Calculated properties

1. Al4SbAs3 in P-43m: PBE0 (remark: doubtful: it includes the strain energy of another functional's geometry) energy of mixing from AlAs and AlSb in the F-43m structure 32.80 meV/atom
2. Al4Sb3As in P-43m: MS2 (remark: doubtful: it includes the strain energy of another functional's geometry) energy of mixing from AlAs and AlSb in the F-43m structure 25.22 meV/atom